Computed values

| Compound | Space group | Case | Method | Remark | Result |
|---|---|---|---|---|---|
| Pca2_1 Hf0.5Zr0.5O2 (001) slab in vacuum (4 cation layers) | - | polarization along the c axis, alternating Hf/Zr layers, OH⁻ added to the positive side and H⁺ to the negative side, 1 of each per 26 Å² surface cell | r2SCAN+rVV10 | not checked against measurements | percent change in the distance between cation planes 1 and 2 with respect to the bulk (counting from the positively polarized surface) -4.1 %; percent change in the distance between cation planes 2 and 3 with respect to the bulk (counting from the positively polarized surface) 0.1 %; percent change in the distance between cation planes 3 and 4 with respect to the bulk (counting from the positively polarized surface) -1.7 % |
| amorphous Al2O3 with 7.2 OH per nm² | - | reaction [C5H7O2]* + Mo(PhEt)2 → [C5H7O2]Mo(PhEt)* + PhEt (Mo(PhEt)2 = bis(ethylbenzene)molybdenum) at a full inhibitor layer of acetylacetone (enol) (bound by Hacac + OH* → C5H7O2* + H2O; 3.6 per nm²), less one molecule per cell,, 1.11 nm² cell | HSE06-D3(BJ)//r2SCAN+rVV10 | not checked against measurements; a lower path may exist; crowded by its periodic images; from a constrained structure, not a true saddle; one patch of a glass that a learned potential made; the slab has a lower form | E_a from the adsorbed state 3.33 eV |
| the gas-phase ion-pair formation e⁻ + Sn(NHMe)4 → Sn(NHMe)3⁻ + NHMe⁺ (rearranged) + e⁻ | - | - | PBE0-D3(BJ)//ωB97X-D3(BJ) | not checked against measurements | thermodynamic threshold energy at 0 K 6.75 eV |
| h-boron nitride | No. 194 | Mg_i | HSE06 | a lower state may be missing; the carriers may be the host's own; this method missed its lab check on levels | zero-phonon line for hole capture in charge state +1 3.88 eV; relaxation energy for hole capture in charge state +1 1.16 eV; avg. phonon energy (h⁺ capture at q = +1) 105 meV; S (Huang–Rhys, lower bound) for h⁺ capture at q = +1 11.0; crossing-point barrier for nonradiative multiphonon hole capture by the center in charge state +1 1.59 eV; emission peak energy for radiative hole capture in charge state +1 2.72 eV |
| iodine atom replacing sulfur in a free-standing 2H-MoS2 monolayer | - | - | dielectric-dependent range-separated hybrid r2SCAN | a further charge may be stable | ground-state charge for electron chemical potential at midgap 1 e; maximum stable defect charge q_max 1 e; lower limit of the stable charge-state range -1 e |
| lithium tantalate (LiTaO3) | No. 161 | LiNbO3-type phase, uniaxially strained normal to (11-20), no Poisson relaxation | HSE06 on r2SCAN geometries | not checked against measurements | ideal uniaxial strength at zero transverse strain (estimated at the strain where the r2SCAN stress peaks) 10.9 GPa |
| aqueous cleavage of the In-O bond of [In(OH)3-OSi(OH)3]⁻ (a cluster model of a silicate of In) by water | - | extra explicit H2O: 3, medium: pure water, reaction: hydrolysis | ωB97M-V/C-PCM//B3LYP-D4 | this method missed its lab check; the change with temperature is unreliable; the metal has fewer neighbors than in many solids, so may react far more easily than its film; the metal may hold too few waters; ωB97M-V's barriers on metals are below measured ones; forms with a further bridge, which can be much lower, were left out | log10 of the per-bond transition state theory rate in s⁻¹ at 80 °C in pure H2O 9.6; log10 of the per-bond transition state theory rate in s⁻¹ at 160 °C in pure H2O 8.4 |
| Si substituting for Al at the Σ3 (112)[1-10] symmetric tilt grain boundary in CsCl-type RuAl | - | 1.15 solute atoms per nm² | r2SCAN | not checked against measurements; the solute's site lies off the boundary plane | most-stable-site segregation energy, bulk RuAl same-site reference, negative when bound 0.09 eV |
| CH3 adsorbed on bare cubic TaN(100), distorted | - | coverage 0.65 per nm², intact | r2SCAN+rVV10 | the thin slab distorts; the surface is metastable, as it has a lower form | net charge of the adsorbed species by Bader partitioning -0.52 e; work function shift upon adsorption 0.18 eV; absolute value of the Hirshfeld magnetic moment on the adsorbate 0.00 μ_B |
| protonation of adsorbed acac by CH3OH* to form Hacac* and CH3O* on Mo(110) | - | Hacac: acetylacetone (enol), acac: acetylacetonate | optB88-vdW//rev-vdW-DF2 | not checked against measurements | ΔE of reaction with adsorbates at infinite separation -0.23 eV |
| α-gold monoselenide | No. 12 | r²SCAN geometry, b < c < a setting | HSE06 + Boltzmann transport with a constant mean free path | the same calculation in r2SCAN missed its lab check; without dispersion, so weakly bound layers or chains may lie too far apart; its Fermi surface is small, so slight doping could change this greatly; so anisotropic that a polycrystal's value can lie far from the mean; numerically unsure, as it hardly conducts in one direction | apparent carrier concentration from the magnitude of the mean Hall coefficient at 295 K 0.193 ×10²² cm⁻³ |
| bare Cu(111) | - | ordered monolayer of the alcohol C8H18O (R-OH → RO* + ½ H2, R = octyl), 5.21 molecules per nm², 2 per cell | rev-vdW-DF2 | - | total number of gauche linkages in the tails 0 per cell; number of adsorbate–surface bonds averaged over the molecules 3 per molecule; average adsorbate–substrate bond length d(O–Cu) 2.07 Å |
| OH-terminated amorphous SiO2 (4.1 OH nm⁻²) | - | surface O atom (bonded to Si, and to B of the adsorbate; 0.8 Å below the adsorbate-free surface's top heavy atom; one of 2 alike) beside the adsorbed product of the step O-H* + O-BCl2* → (O)2BCl* + HCl (earlier: BCl3 binds at O-H and loses Cl as HCl), coverage = 0.69/nm2 | r2SCAN+rVV10 | one small patch, and a learned potential made the glass; the surface is metastable, as it has a lower form; the product may have lower forms | O-Si bond distance 1.61 Å; surface–adsorbate O–B bond length 1.34 Å |
| SiO2 on the (001) surface of relaxed Si0.5Ge0.5 | - | O atom (bonded to 2 Si at 1.63 to 1.67 Å with an angle of 117°; 3.1 Å from the defect's centre; 0.4 Å into the amorphous SiO2 from the interface) at a Ge dangling bond (backed by two Si and one Ge) (charge +1; 1.7 Å into the Si0.5Ge0.5 from the interface) in a stack | r2SCAN ΔSCF on HSE06 geometries | atoms' shifts narrowly missed their lab check; one small model of the interface; the alloy is an ordered stand-in; a final state kept from drawing electrons into an empty level | core-level shift (CLS) of O 1s from its mean binding energy inside the pristine (defect-free) amorphous SiO2 -0.89 eV |
| hydroxylated wurtzite ZnO(0001) with a bridging OH density of 5.6 × 10¹⁴ cm⁻² | - | C atom (in C2H3O2; bonded to 3 H and C) of reacted acetic acid (split into C2H3O2 (on Zn) and H (on O)), coverage = 0.92/nm2 | PBEsol ΔSCF on r2SCAN+rVV10 geometries | not checked against measurements; the slab has an unscreened polarization field; other products may be lower | C 1s core-level shift (CLS) from the line of C with bonds to 3 H and to C in gas-phase AcOH -2.56 eV |
| w-Al0.75Sc0.25N:B with B at 2.08% of cation sites | - | zero stress, single Al35Sc12BN48 SQS, monodomain state | HSE06 | the same calculation in r2SCAN+rVV10 missed its lab check | piezoelectric charge constant d33 15.3 pm/V; piezoelectric charge constant d31 -5.6 pm/V; piezoelectric charge constant d15 -2.1 pm/V; d33,f with in-plane substrate clamping, along c 9.33 pm/V |
| bare Ge(001)-2×1 surface | - | reaction GeH4(g) → GeH3* + H* (dissociative adsorption) at neighbouring atoms of two dimers in one row (bare Ge and bare Ge), periodic surface cell, 2.56 nm² | r2SCAN+rVV10 | - | length of the newly formed Ge-Ge bond in the product 2.42 Å; H-Ge bond length of the newly formed bond in the product 1.55 Å |
| gas-phase reaction Co(CO)2(NO)(PH3) → Co(CO)2(NO) + PH3 | - | - | r2SCAN-D4//PBE0-D3(BJ) | this method missed its lab check; the functionals disagree widely; the program warned about an electronic state | enthalpy of bond dissociation at 298 K 155.4 kJ mol⁻¹ |
| wurtzite AlN with Dy on 25% of the cation sites | - | stress-free, one quasi-random Al36Dy12N48 cell, single domain | r2SCAN+rVV10 | not checked against measurements | stiffness coefficient C11 287 GPa; stiffness coefficient C12 133 GPa; stiffness coefficient C13 119 GPa; stiffness coefficient C33 268 GPa; stiffness coefficient C44 85 GPa |
| amorphous phase of Al2SiO5 | - | reaction Al-O + H2O → Al-OH + H-O of one molecule with one Al-O bond, for one representative 1.81 Å Al–O bond, attacked Al coordinated by 4 O, leaving O by 3 Al, at 110° and 115° to the breaking bond | transition-state theory on r2SCAN+rVV10 | not checked against measurements; a learned potential made the glass; other bonds change too; includes the molecule's move from another atom, where it may react more easily; the attacked bond doesn't fully break; no tunnelling or back reaction | log10 of the frequency factor in s⁻¹ at 25 °C, zero-point term included 13.9; log10 of the frequency factor in s⁻¹ at 400 °C, zero-point term included 13.3; log10 of the frequency factor in s⁻¹ at 900 °C, zero-point term included 13.2 |
| single gas-phase pair of neutral Cr and Te atoms | - | lowest electronic state identified | scalar-relativistic r2SCAN | - | energy of the highest occupied orbital at an internuclear distance of 0.3 Å -6.22 eV; energy of the highest occupied orbital at an internuclear distance of 0.35 Å -4.22 eV; energy of the highest occupied orbital at an internuclear distance of 0.4 Å -5.26 eV; energy of the highest occupied orbital at an internuclear distance of 0.45 Å -5.25 eV; energy of the highest occupied orbital at an internuclear distance of 0.5 Å -5.05 eV; energy of the highest occupied orbital at an internuclear distance of 0.6 Å -4.29 eV |
| the aqueous cleavage of the Si-Si bond of SiH(SiH3)2-SiH3 (a cluster model of silicon) by HF with HCl | - | 3 further explicit waters, etchant at 1 mol/L, its parts already together, direct path with no adduct | DLPNO-CCSD(T)/CBS//B3LYP-D4 plus ωB97M-V/SMD solvation | this method missed its lab check | Gibbs energy of activation at 25 °C taken as the largest increase from the reactants or any preceding minimum 138.3 kJ mol⁻¹; per-bond log10 TST rate (rate in s⁻¹) for 1 M preassociated etchant at T = 25 °C -11.4 |
| gaseous GaClBr2 | - | name: dibromochlorogallium | binary-encounter-Bethe (BEB) theory on Hartree-Fock orbitals with an ωB97M-V threshold | not checked against measurements | total ionization cross section at an incident electron energy of 100 eV 12.3 Å²; total ionization cross section at an incident electron energy of 200 eV 9.57 Å²; total ionization cross section at an incident electron energy of 500 eV 5.63 Å²; total ionization cross section at an incident electron energy of 1000 eV 3.45 Å² |
| polar Pca2₁ phase of HfO2 with 3.12 cat.% Ba and compensating vacancies on 1.56% of O sites | - | (111) film under 0% biaxial strain, one quasirandom Hf31BaO63 supercell, lowest of the unconstrained polarization-reversal paths found, 32 f.u. reversed | r2SCAN+rVV10 | - | transition-state cell volume normalized per cation site 33.81 Å^3; computed bandgap (at the transition state) 4.58 eV |
| gaseous bis(1-dimethylamino-2-methyl-2-propoxo)nickel (Ni(dmamp)2) | - | Ni atom (bonded to 2 O and 2 N), free molecule | r2SCAN ΔSCF on r2SCAN+rVV10 geometries | its lab check passed, but lacked some of these elements; its calibration, in a metal, may not carry over; functionals disagree widely; less sure for a transition metal in a compound | nickel 2p3/2 ionisation energy referred to the vacuum level and calibrated against one measured line 859.00 eV |
| wurtzite aluminum nitride | - | Si_N, spin magnetic moments of 2 and 3 μB in charge states +3 and +2, respectively | HISS | one charge is never the lowest (negative U); the spin is unsure; this method missed its lab check | (3+/2+) defect level above the top of the valence band 1.90 eV; (3+/2+) defect level below the bottom of the conduction band 4.72 eV |
| a rearranged form of fluorinated β-Ga2O3(010), with terminal F and bridging F, after adsorbing 1.5 HF per nm² | - | 1.37 nm² cell | HSE06//r2SCAN+rVV10 | a rebuilt layer, which a real surface needn't reach | highest occupied energy level in the top half of the slab with respect to vacuum -10.16 eV; lowest empty level of the top half of the slab, measured from vacuum -5.55 eV |
| bare rutile TiO2(110) | - | ordered monolayer of the thiol C12H26S (R-SH → RS* + H*, R = dodecyl, H* on a surface anion), areal density 2.61 nm⁻², 1-molecule supercell | rev-vdW-DF2 | this kind of calculation missed its lab check; sensitive to the slab's thickness | monolayer thickness (top atom of the uncoated surface to top atom of the molecules, excluding H) 8.0 Å |
| Al adatom on free-standing O-doped 1H-MoS2 monolayer (one upper-face S replaced by O) | - | - | rev-vdW-DF2 on r2SCAN+rVV10 geometries | the same calculation in r2SCAN+rVV10 missed its lab check | E_ads at the most favorable site, referenced to the isolated atom, positive for binding 2.21 eV; transition-state energy relative to the isolated atom, for passage through the sheet 2.13 eV; energy at the most stable site relative to an adatom on the pristine sheet -0.71 eV; E_TS for penetration vs. adatom on the pristine sheet 3.63 eV |
| reaction Mo((CH3)3CN)2(N(CH3)2)2* → Mo((CH3)3CN)(N(CH3)2)2* + (CH3)3CN* on Si-terminated hexagonal MoSi2(10-11) | - | - | RPBE//rev-vdW-DF2 | the saddle has no imaginary mode on a rigid slab; the reactant is unbound in this method, so this means little | barrier height from the adsorbed reactant to the transition state 1.02 eV |
| clean Ru(0001) | - | reaction Ru(C6H6)(chd) → Ru(chd)* + C6H6* (Ru(C6H6)(chd) = (benzene)(1,3-cyclohexadiene)ruthenium) at a full inhibitor layer of butanethiol (bound by BuSH → C4H9S* + ½ H2; 5.7 per nm²), A = 1.57 nm², P = 10 Pa | transition-state theory on rev-vdW-DF2//r2SCAN+rVV10 | not checked against measurements; a surface atom is drawn up, over an unknown barrier; from a constrained structure, not a true saddle; the top may be a constrained point on the way into the layer; with estimated vibrations | log10 of the rate constant from the adsorbed state in s⁻¹ at 250 °C -56.3 |
| bare monoclinic WO3(001) substrate | - | ordered monolayer of the thiol C4H10S (R-SH → RS* + H*, R = butyl, H* on a surface anion), areal density 3.69 nm⁻², 2-molecule supercell | rev-vdW-DF2 | protons moved, so the layer isn't quite the equation's product | total number of gauche linkages in the tails 0 per cell; number of adsorbate–surface bonds averaged over the molecules 1 per molecule; average adsorbate–substrate bond length d(S–W) 2.82 Å |